CaBi2Pb (P4/mmm, no. 123), +1% uniaxial strain along [100]; DFT-r2SCAN; lattice parameter c: 4.624 angstrom; crystallographic density D_x: 8.979 g/cc; mean nearest-neighbor separation: 3.448 angstrom; shortest Bi–neighbor distance in the first coordination shell: 3.448 angstrom; longest Bi bond length in the first coordination shell: 3.648 angstrom; average Poisson strain: -0.399 %
RbLaS2 (R-3m, no. 166), +2.4% biaxial strain in the (10-10) plane, other dimensions held; DFT-PBEsol; calculated direct band gap: 2.779 eV
ZnGa2GeO6 (I4/m, no. 87); DFT-PBEsol; cell parameter a: 5.659 angstrom; lattice parameter c: 6.782 angstrom; crystallographic density D_x: 5.711 g/cc; mean nearest-neighbor separation: 1.880 angstrom
NbOCl3 (P-42_1m, no. 113), +3.6% uniaxial strain along [100], other dimensions held; HSE06@PBE; calculated E_g: 4.53 eV